{"compound": "SnZn2Te3", "space_group": "P-3m1", "method": "MACE-MPA-0 (machine-learned potential)", "K0 [GPa]": 45}
{"compound": "Mn3NP", "space_group": "Cmcm", "method": "MACE-MPA-0 (machine-learned potential)", "K0 [GPa]": 99}
{"compound": "cubic TiO2", "space_group": "Fm-3m", "lab value": "TiO2 (rutile, P42/mnm): bulk modulus = 216 GPa", "method": "MACE-MPA-0 (machine-learned potential)", "K0 [GPa]": 234}
{"compound": "B2PSb", "space_group": "I-42d", "method": "r2SCAN", "K0 [GPa]": 135}